At the PET-OMAD-S (machine-learned potential) level, the yttrium scandium gallium nitride YSc₃GaN₅ (Cm, No. 8) shows a lowest optical phonon at the zone centre (negative if imaginary) of 89.69 cm⁻¹. According to PBEsol0, Hg4MgSeTe4 (R3m) has a calculated band gap of 0.58 eV.